Computed values

Q: What does HSE06 on r²SCAN geometries give for an O atom (bonded to 1 Ga and 2 Zn at 1.83 to 1.96 Å) in amorphous InGaZnO4 of low density (5.53 g/cm³) (defect-free, quenched sample 2) (remark: such values missed their lab check; a learned potential made the glass)?
A: The ¹⁷O NMR quadrupolar coupling parameter C_Q is 3.25 MHz.

Q: What does LAK on r²SCAN geometries give for an O atom (bonded to 2 In, 1 Ga and 1 Zn at 1.87 to 2.22 Å) in amorphous indium gallium zinc oxide with an atomic ratio of In:Ga:Zn = 4:2:3 (pristine structure from quench run 3) (remark: such values missed their lab check; a learned potential made the glass)?
A: The ¹⁷O NMR quadrupolar coupling parameter C_Q is 2.75 MHz.

Task: estimate the LAK on r²SCAN geometries result for an O atom (bonded to 1 In and 3 Zn; 3.90 Å from the defect) at an O vacancy holding two H (charge +2; as one H on metal and a hydroxyl; the missing O was bonded to 1 In, 1 Ga and 2 Zn; nearest metals In at 2.0 Å, Zn at 2.2 Å, Zn at 2.4 Å, Ga at 2.6 Å and Zn at 3.5 Å) in amorphous indium gallium zinc oxide with an atomic ratio of In:Ga:Zn = 1:1:2 (remark: such values missed their lab check; a learned potential made the glass; includes a lasting rearrangement of the glass).
Answer: ¹⁷O NMR quadrupolar coupling parameter C_Q -0.82 MHz

Q: What does r2SCAN give for an O atom (bonded to 2 In and 2 Zn at 1.95 to 2.17 Å) in indium zinc oxide (amorphous, 1 In per 1 Zn) (pristine structure from quench run 2) (remark: such values missed their lab check; a learned potential made the glass)?
A: The ¹⁷O NMR quadrupolar coupling parameter C_Q is 1.77 MHz and the EFG asymmetry parameter η is 0.52.

Task: estimate the HSE06 on r²SCAN geometries result for an O atom (bonded to 2 In and 1 Ga; 2.95 Å from the defect) at an O vacancy (charge +2; the missing O was bonded to 3 In and 1 Ga; nearest metals Ga at 2.1 Å, In at 2.5 Å, In at 2.5 Å, In at 2.7 Å and In at 3.3 Å) in amorphous indium gallium zinc oxide with an atomic ratio of In:Ga:Zn = 3:1:1 (remark: such values missed their lab check; a learned potential made the glass).
Answer: ¹⁷O NMR quadrupolar coupling parameter C_Q 7.00 MHz

Task: estimate the r2SCAN result for an O atom (bonded to 1 In and 2 Ga; 3.50 Å from the defect) at an O vacancy holding one H (charge +1; as H on metal; the missing O was bonded to 1 Ga and 3 Zn; nearest metals Zn at 1.7 Å, Zn at 1.9 Å, Zn at 2.1 Å, Ga at 2.7 Å and In at 3.5 Å) in amorphous indium gallium zinc oxide with an atomic ratio of In:Ga:Zn = 1:2:1 (remark: such values missed their lab check; a learned potential made the glass).
Answer: ¹⁷O NMR quadrupolar coupling parameter C_Q 6.08 MHz and EFG asymmetry parameter η 0.30

Task: estimate the r2SCAN result for an O atom (bonded to 1 In, 2 Ga and 1 Zn; 2.58 Å from the defect) at an O vacancy holding one H (charge +1; as H on metal; the missing O was bonded to 1 In and 3 Ga; nearest metals Ga at 1.6 Å, Ga at 2.3 Å, In at 2.4 Å, Ga at 2.5 Å and Ga at 3.1 Å) in amorphous indium gallium zinc oxide with an atomic ratio of In:Ga:Zn = 1:3:2 (remark: such values missed their lab check; a learned potential made the glass).
Answer: ¹⁷O NMR quadrupolar coupling parameter C_Q 2.79 MHz and EFG asymmetry parameter η 0.54

Q: What does HSE06 on r²SCAN geometries give for an O atom (bonded to 1 Ga and 2 Zn; 3.14 Å from the defect) at interstitial H (charge -1; as H on metal; nearest metals Zn at 1.7 Å, In at 2.0 Å, In at 2.8 Å, In at 3.0 Å and Zn at 3.1 Å) in amorphous indium gallium zinc oxide with an atomic ratio of In:Ga:Zn = 5:1:6 (remark: such values missed their lab check; a learned potential made the glass; usually not the lowest form at this charge)?
A: The ¹⁷O NMR quadrupolar coupling parameter C_Q is 4.17 MHz.

Q: What does HSE06 on r²SCAN geometries give for an O atom (bonded to 1 In and 2 Ga at 1.89 to 2.12 Å) in amorphous In-Ga-Zn oxide (In:Ga:Zn = 3:2:1) (defect-free, quenched sample 2) (remark: such values missed their lab check; a learned potential made the glass)?
A: The ¹⁷O NMR quadrupolar coupling parameter C_Q is 3.61 MHz.

Task: estimate the LAK on r²SCAN geometries result for an O atom (bonded to 1 In and 2 Ga; 3.22 Å from the defect) at an O vacancy (charge +2; the missing O was bonded to 2 In and 1 Ga; nearest metals In at 2.2 Å, In at 2.4 Å, Ga at 2.8 Å, Ga at 3.1 Å and Ga at 3.4 Å) in indium gallium oxide (amorphous, 1 In per 1 Ga) (remark: such values missed their lab check; a learned potential made the glass; includes a lasting rearrangement of the glass).
Answer: ¹⁷O NMR quadrupolar coupling parameter C_Q 4.23 MHz

Q: What does LAK on r²SCAN geometries give for an O atom (bonded to 2 In and 2 Zn; 2.49 Å from the defect) at an O vacancy holding two H (charge 0; as two H on metals; the missing O was bonded to 2 In and 2 Zn; nearest metals Zn at 1.9 Å, In at 2.1 Å, In at 2.2 Å, Zn at 3.0 Å and Zn at 3.3 Å) in amorphous In-Zn oxide (In:Zn = 1:2) (remark: such values missed their lab check; a learned potential made the glass)?
A: The ¹⁷O NMR quadrupolar coupling parameter C_Q is 1.88 MHz.

Task: estimate the LAK on r²SCAN geometries result for an O atom (bonded to 2 In and 2 Zn at 2.01 to 2.22 Å) in amorphous indium gallium zinc oxide with an atomic ratio of In:Ga:Zn = 4:1:1 (pristine structure from quench run 2) (remark: such values missed their lab check; a learned potential made the glass).
Answer: ¹⁷O NMR quadrupolar coupling parameter C_Q -2.04 MHz

Task: estimate the HSE06 on r²SCAN geometries result for an O atom (bonded to 3 Ga; 2.79 Å from the defect) at interstitial H (charge -1; as H on metal; nearest metals Ga at 1.6 Å, Ga at 2.0 Å, Ga at 2.7 Å, Ga at 2.8 Å and Ga at 3.2 Å) in amorphous Ga2O3 (remark: such values missed their lab check; a learned potential made the glass; usually not the lowest form at this charge).
Answer: ¹⁷O NMR quadrupolar coupling parameter C_Q 7.23 MHz

Task: estimate the LAK on r²SCAN geometries result for an O atom (bonded to 1 In and 2 Ga at 1.88 to 2.17 Å) in amorphous indium gallium zinc oxide with an atomic ratio of In:Ga:Zn = 2:3:1 (pristine structure from quench run 2) (remark: such values missed their lab check; a learned potential made the glass).
Answer: ¹⁷O NMR quadrupolar coupling parameter C_Q 4.56 MHz

Task: estimate the LAK on r²SCAN geometries result for an O atom (neighbours In at 2.08 Å (which has 6 O), In at 2.14 Å (5 O), In at 2.15 Å (5 O), In at 2.63 Å (5 O); 2.65 Å from the defect) at an O vacancy (charge 0; the missing O was bonded to 3 In; nearest metals In at 1.8 Å, In at 1.8 Å, In at 2.1 Å, Ga at 3.6 Å and Zn at 3.7 Å) in amorphous In-Ga-Zn oxide (In:Ga:Zn = 3:1:2) (remark: such values missed their lab check; a learned potential made the glass).
Answer: ¹⁷O NMR quadrupolar coupling parameter C_Q 3.18 MHz and EFG asymmetry parameter η 0.44